First-principles data

According to PBE, Co2Fe in I4/mmm, no. 139 has a density of electronic states g(E) within roughly 0.2 eV on either side of the Fermi level of 0.790 states/eV per atom, a ⟨vF⟩ of 3.748 10⁵ m/s, a spin polarization ratio near the Fermi energy of -55.22 % and a highest spin moment of any atom of 2.576 μ_B.
At the PBEsol level, Nd2O2Se (neodymium oxyselenide) in P-3m1, no. 164 shows a density of electronic states g(E) within roughly 0.2 eV on either side of the Fermi level of 4.937 states/eV per atom, a spin polarization ratio near the Fermi energy of 100 % and a highest spin moment of any atom of 3.015 μ_B.
At the LDA level, CdSe2Sn in P-6m2, no. 187 shows a density of electronic states g(E) within roughly 0.2 eV on either side of the Fermi level of 0.215 states/eV per atom.
At the PBE level, PbSe6Sn2Sr in P4/mmm, no. 123 shows a density of electronic states g(E) within roughly 0.2 eV on either side of the Fermi level of 0.423 states/eV per atom.
At the vdW-DF level, layered perovskite MoO4Sr2 (-1.5% isotropic strain within the (001) plane) shows a density of electronic states g(E) within roughly 0.2 eV on either side of the Fermi level of 0.291 states/eV per atom.
According to PBEsol, Ge3Si2Sn3 in P3m1, no. 156 (+0.5% isotropic strain within the (11-20) plane) has a density of electronic states g(E) within roughly 0.2 eV on either side of the Fermi level of 0.078 states/eV per atom, an energy difference ΔE with respect to the unstrained lattice of 0.443 meV per atom and an average in-plane stress (σxx + σyy)/2 (tensile > 0) of 0.620 GPa.
At the WC level, an atomically thin sheet of AsClTa (uniaxial ε = +3.2% along the shortest lattice translation) (remark: doubtful: the cells may differ in a second way, such as a distortion that only some of them made, so their differences needn't come from the stated change) shows a density of electronic states g(E) within roughly 0.2 eV on either side of the Fermi level of 0.397 states/eV per atom.
At the r²SCAN level, 4H-metallic silver in P63/mmc, no. 194 (-1.2% isotropic strain within the (0001) plane) shows a density of electronic states g(E) within roughly 0.2 eV on either side of the Fermi level of 0.258 states/eV per atom and a ⟨vF⟩ of 14.38 10⁵ m/s.
According to PBEsol, IrMn6Pd in P-6m2, no. 187 has a density of electronic states g(E) within roughly 0.2 eV on either side of the Fermi level of 0.757 states/eV per atom.
According to SCAN, GeSi in P63/mmc, no. 194 has a density of electronic states g(E) within roughly 0.2 eV on either side of the Fermi level of 0.343 states/eV per atom and a structural energy difference relative to the I-4m2 form of 26.03 meV per atom.
At the PBEsol level, CuZr in Cmcm, no. 63 (uniaxial strain ε = +2% along [001]) shows a density of electronic states g(E) within roughly 0.2 eV on either side of the Fermi level of 0.962 states/eV per atom, a ⟨vF⟩ of 2.345 10⁵ m/s, an energy difference ΔE with respect to the unstrained lattice of 2.786 meV per atom and a uniaxial stress (+ tensile, − compressive) of 2.735 GPa.
According to PBE, Ru2Co4NiPt in P2/m (+3% biaxial strain in the (010) plane, other dimensions held) has a density of electronic states g(E) within roughly 0.2 eV on either side of the Fermi level of 1.437 states/eV per atom, a spin polarization ratio near the Fermi energy of -31.03 %, a highest spin moment of any atom of 1.937 μ_B and an average in-plane stress (σxx + σyy)/2 (tensile > 0) of 12.05 GPa.
At the PBEsol level, NiP2Zr in P4/nmm, no. 129 shows a density of electronic states g(E) within roughly 0.2 eV on either side of the Fermi level of 0.401 states/eV per atom.
According to rSCAN, Ge2Si2TiV in C2, no. 5 has a density of electronic states g(E) within roughly 0.2 eV on either side of the Fermi level of 0.344 states/eV per atom.
At the PBE level, TaNb3C4 in R-3m (on the lattice of TaNb3N4) shows a density of electronic states g(E) within roughly 0.2 eV on either side of the Fermi level of 0.344 states/eV per atom.
According to PBE, MnO6Sr2Ti in P4/mmm, no. 123 (pressure: 4 GPa) (remark: not the ground state; doubtful) has a density of electronic states g(E) within roughly 0.2 eV on either side of the Fermi level of 0.100 states/eV per atom and a spin polarization ratio near the Fermi energy of 78.23 %.
At the SCAN level, MoSi2Ti in P-6m2, no. 187 shows a density of electronic states g(E) within roughly 0.2 eV on either side of the Fermi level of 0.423 states/eV per atom and a ⟨vF⟩ of 4.303 10⁵ m/s.
According to r²SCAN, Hg2STe in R3m, no. 160 has a density of electronic states g(E) within roughly 0.2 eV on either side of the Fermi level of 0.044 states/eV per atom.
According to PBEsol, CN2Nb4Ta2 in C2, no. 5 has a density of electronic states g(E) within roughly 0.2 eV on either side of the Fermi level of 0.321 states/eV per atom.
At the optB88-vdW level, GeTe (germanium(II) telluride) in P63/mmc, no. 194 (remark: doubtful) shows a density of electronic states g(E) within roughly 0.2 eV on either side of the Fermi level of 0.100 states/eV per atom.
At the r2SCAN+rVV10 level, MoS2Se2Ta in P-6m2, no. 187 (+3% isotropic strain within the (0001) plane) (remark: doubtful: the average over energy may be far from the value at the Fermi level itself, and can even change the other way) shows a density of electronic states g(E) within roughly 0.2 eV on either side of the Fermi level of 0.408 states/eV per atom.
According to r²SCAN, TaN (tantalum(III) nitride) in P63/mmc, no. 194 (lattice parameters set to MoN values) has a density of electronic states g(E) within roughly 0.2 eV on either side of the Fermi level of 0.256 states/eV per atom.
At the PBE+D3(BJ) level, Ag6ClIO2 in P4/mmm, no. 123 (remark: doubtful) shows a density of electronic states g(E) within roughly 0.2 eV on either side of the Fermi level of 0.097 states/eV per atom.
At the AM05 level, Hf4N5Zr in Immm, no. 71 shows a density of electronic states g(E) within roughly 0.2 eV on either side of the Fermi level of 0.292 states/eV per atom.